Computed values

With r2SCAN, we obtain for neutral antisite Ge on the Te sublattice (Ge_Te) (site 6 of 7) in Ge₂Sb₄STe₇ (space group Pm, monoclinic) (28-atom cell, μi = μi(pure element)) (remark: doubtful: it includes the strain energy of another functional's geometry) a formation energy of 1.26 eV. Calculations on a (100)-oriented surface of Hf₂CuGa₂ (space group P4/mbm, tetragonal) (9.5 Å thin film) with BEEF-vdW yield a work function of 4.14 eV. With MS-PBEl, we obtain for Y₇TaIr₆Au₂ (space group I4/mmm, tetragonal) (middle pair) (remark: doubtful: it includes the strain energy of another functional's geometry) an interaction energy of the pair (negative for attraction) of -0.028 eV. With GAM, we obtain for a neutral Fe vacancy defect (v_Fe) in MnFe₂CoNi₈ (space group P4/mmm, tetragonal) (48-atom cell, μi = μi(pure element)) (remark: doubtful: it includes the strain energy of another functional's geometry) a formation energy of 2.58 eV.